Simulation summary

Within r2SCAN+rVV10, GaTiSe3 [Pnma, #62] is found to have an E_f of -0.99 eV per atom.
Al(SeO4)F [C2/c, #15] was studied in DFT (r2SCAN), where its E_f equals -1.90 eV per atom.
Within r2SCAN+rVV10, C3H4N6O [P21/c] is found to have an E_f of 0.15 eV per atom.
Within r2SCAN+rVV10, Cs3TlHg2Br8 [P-3m1, #164] is found to have an E_f of -1.23 eV per atom.